Formula, Case, Theory, Remark, Result
a-In–Ga–Zn–O with cation ratio In:Ga:Zn = 2:1:1, "In atom (bonded to 6 O; 3.91 Å from the defect) at an O vacancy holding one H (charge -1; as H on metal; the missing O was bonded to 2 In and 1 Ga; nearest metals In at 1.9 Å, Ga at 2.1 Å, In at 2.3 Å, Zn at 2.7 Å and Zn at 3.2 Å)", LAK on r2SCAN geometries, "such values missed their lab check, which had only other elements; a learned potential made the glass; it may ionize in a larger cell; metals trap two of the electrons, and in HSE06 such forms are almost never as stable as charge +1", ¹¹⁵In quadrupolar coupling constant C_Q -195 MHz
amorphous InGaZnO4, "In atom (bonded to 5 O and 1 H; to 6 O without the defect; 2.14 Å from the defect) at an O vacancy holding two H (charge +2; as one H on metal and a hydroxyl; the missing O was bonded to 2 In and 1 Ga; nearest metals Ga at 1.8 Å, In at 2.1 Å, In at 3.0 Å, Ga at 3.7 Å and Ga at 3.7 Å)", r²SCAN, "such values missed their lab check, which had only other elements; a learned potential made the glass", ¹¹⁵In quadrupolar coupling constant C_Q -304 MHz; EFG tensor asymmetry 0.46
amorphous In-Ga-Zn oxide (In:Ga:Zn = 10:1:1), "In atom (bonded to 5 O; 3.89 Å from the defect) at an O vacancy (charge +2; the missing O was bonded to 3 In and 1 Zn; nearest metals Zn at 2.1 Å, In at 2.2 Å, In at 2.3 Å, In at 2.3 Å and Ga at 3.4 Å)", r²SCAN, "such values missed their lab check, which had only other elements; a learned potential made the glass", ¹¹⁵In quadrupolar coupling constant C_Q -315 MHz; EFG tensor asymmetry 0.63
amorphous In2O3, "In atom (bonded to 5 O at 2.09 to 2.16 Å), defect-free, quenched sample 4", r2SCAN with semicore states, "such values missed their lab check, which had only other elements; a learned potential made the glass", ¹¹⁵In quadrupolar coupling constant C_Q 243 MHz
a-In–Ga–Zn–O with cation ratio In:Ga:Zn = 2:1:2, "In atom (bonded to 5 O; 3.50 Å from the defect) at an O vacancy holding one H (charge +1; as H on metal; the missing O was bonded to 2 In, 1 Ga and 1 Zn; nearest metals Zn at 1.9 Å, In at 2.2 Å, Ga at 2.4 Å, In at 2.6 Å and Zn at 3.1 Å)", r²SCAN, "such values missed their lab check, which had only other elements; a learned potential made the glass", ¹¹⁵In quadrupolar coupling constant C_Q 293 MHz; EFG tensor asymmetry 0.45
amorphous In-Ga-Zn oxide (In:Ga:Zn = 1:1:2), "In atom (bonded to 5 O at 2.04 to 2.29 Å), defect-free, quenched sample 4", HSE06 on r2SCAN geometries, "such values missed their lab check, which had only other elements; a learned potential made the glass", ¹¹⁵In quadrupolar coupling constant C_Q -269 MHz
a-In–Ga–Zn–O with cation ratio In:Ga:Zn = 4:2:3, "In atom (bonded to 5 O; 3.51 Å from the defect) at an O vacancy (charge +2; the missing O was bonded to 1 Ga and 2 Zn; nearest metals Zn at 2.0 Å, Ga at 2.1 Å, Zn at 2.3 Å, In at 3.5 Å and Ga at 3.6 Å)", LAK on r2SCAN geometries, "such values missed their lab check, which had only other elements; a learned potential made the glass", ¹¹⁵In quadrupolar coupling constant C_Q 150 MHz
a-In–Ga–Zn–O with cation ratio In:Ga:Zn = 4:1:1, "In atom (bonded to 6 O at 2.06 to 2.58 Å), defect-free, melt-quenched sample 3", HSE06 on r2SCAN geometries, "such values missed their lab check, which had only other elements; a learned potential made the glass", ¹¹⁵In quadrupolar coupling constant C_Q 256 MHz
In-Ga-O in the amorphous phase (In:Ga at. ratio 3:1), "In atom (bonded to 6 O; to 5 O without the defect; 3.69 Å from the defect) at interstitial H (charge +1; as a hydroxyl; nearest metals In at 2.6 Å, In at 2.6 Å, Ga at 2.8 Å, In at 2.8 Å and In at 3.2 Å)", r²SCAN, "such values missed their lab check, which had only other elements; a learned potential made the glass; includes a lasting rearrangement of the glass", ¹¹⁵In quadrupolar coupling constant C_Q -426 MHz; EFG tensor asymmetry 0.61
amorphous In-Zn oxide (In:Zn = 2:1), "In atom (bonded to 6 O; 3.92 Å from the defect) at an O vacancy (charge +2; the missing O was bonded to 3 In; nearest metals In at 2.2 Å, In at 2.2 Å, In at 2.8 Å, In at 3.3 Å and In at 3.6 Å)", r²SCAN, "such values missed their lab check, which had only other elements; a learned potential made the glass; includes a lasting rearrangement of the glass", ¹¹⁵In quadrupolar coupling constant C_Q -262 MHz; EFG tensor asymmetry 0.09
In-Zn-O in the amorphous phase (In:Zn at. ratio 5:1), "In atom (bonded to 5 O; 3.98 Å from the defect) at interstitial H (charge -1; as H on metal; nearest metals In at 1.9 Å, In at 1.9 Å, Zn at 2.8 Å, Zn at 2.9 Å and In at 3.1 Å)", HSE06 on r2SCAN geometries, "such values missed their lab check, which had only other elements; a learned potential made the glass; usually not the lowest form at this charge; includes a lasting rearrangement of the glass", ¹¹⁵In quadrupolar coupling constant C_Q 198 MHz
a-In–Ga–Zn–O with cation ratio In:Ga:Zn = 2:2:1, "In atom (with a share of the trapped electrons; neighbours O at 2.18, 2.19, 2.22, 2.23 and 2.37 Å; nearest metal In at 2.79 Å; 2.87 Å from the defect) at interstitial H (charge -1; as a hydroxyl; nearest metals Zn at 2.4 Å, Zn at 2.5 Å, In at 2.8 Å, In at 2.9 Å and In at 2.9 Å)", HSE06 on r2SCAN geometries, "such values missed their lab check, which had only other elements; a learned potential made the glass; metals trap two of the electrons, and in HSE06 such forms are almost never as stable as charge +1; includes a lasting rearrangement of the glass", ¹¹⁵In quadrupolar coupling constant C_Q -188 MHz; EFG tensor asymmetry 0.61
In-Ga-O in the amorphous phase (In:Ga at. ratio 1:1), "In atom (bonded to 5 O; 2.07 Å from the defect) at an O vacancy (charge +2; the missing O was bonded to 1 In and 2 Ga; nearest metals Ga at 1.7 Å, Ga at 1.8 Å, In at 2.1 Å, Ga at 3.0 Å and Ga at 3.2 Å)", r²SCAN, "such values missed their lab check, which had only other elements; a learned potential made the glass", ¹¹⁵In quadrupolar coupling constant C_Q -296 MHz; EFG tensor asymmetry 0.74
amorphous In-Ga-Zn oxide (In:Ga:Zn = 3:1:1), "In atom (bonded to 6 O; 3.65 Å from the defect) at an O vacancy (charge 0; the missing O was bonded to 2 In, 1 Ga and 1 Zn; nearest metals In at 1.4 Å, Ga at 1.7 Å, Zn at 2.5 Å, In at 2.5 Å and In at 3.7 Å)", HSE06 on r2SCAN geometries, "such values missed their lab check, which had only other elements; a learned potential made the glass", ¹¹⁵In quadrupolar coupling constant C_Q 108 MHz
In-Ga-O in the amorphous phase (In:Ga at. ratio 1:5), "In atom (bonded to 4 O; to 5 O without the defect; 3.18 Å from the defect) at an O vacancy holding two H (charge +2; as one H on metal and a hydroxyl; the missing O was bonded to 1 In and 3 Ga; nearest metals Ga at 1.9 Å, Ga at 2.2 Å, Ga at 2.3 Å, In at 2.5 Å and Ga at 3.6 Å)", LAK on r2SCAN geometries, "such values missed their lab check, which had only other elements; a learned potential made the glass", ¹¹⁵In quadrupolar coupling constant C_Q 154 MHz
In-Zn-O in the amorphous phase (In:Zn at. ratio 1:3), "In atom (bonded to 5 O at 2.05 to 2.40 Å), defect-free, melt-quenched sample 2", HSE06 on r2SCAN geometries, "such values missed their lab check, which had only other elements; a learned potential made the glass", ¹¹⁵In quadrupolar coupling constant C_Q -175 MHz